First-principles data

Crystal & Space group & Functional & n(Ga 4s) per atom summed over filled states & Mean energy of the filled gallium 4s states measured from the valence band edge [eV] & n(Ga 4p) per atom summed over filled states & Mean energy of the filled gallium 4p states measured from the valence band edge [eV] & n(U 6d) per atom summed over filled states & Mean energy of the filled uranium 6d states measured from the valence band edge [eV] \\
\hline
GaNaO$_5$U & C2/c & r²SCAN & 0.5 & -6.12 & 0.7 & -3.13 & 1.7 & -3.06 \\